Calculated properties

## strontium molybdate (space group No. 141)
PET-MAD-S 1.6 (machine-learned potential) results
elastic constant C44: 21.59 GPa
Poisson's ratio (Hill average): 0.344
longitudinal speed of sound in a polycrystal: 4.875 km/s
transverse speed of sound in a polycrystal: 2.379 km/s
elastic Debye temperature: 310.9 K
measured: SrMoO4 (I41/a): Poisson's ratio 0.3, longitudinal speed of sound 5.079 km/s (Hill average from single-crystal elastic constants, ultrasonic pulse), transverse speed of sound 2.83 km/s (298 K, Hill average from single-crystal elastic constants, ultrasonic pulse); SrMoO4 (scheelite, I41/a): Debye temperature 252 K (from elastic constants)

## ZrFeH (space group No. 51)
HSE06 results
magnetic moment: 0.35 μB/atom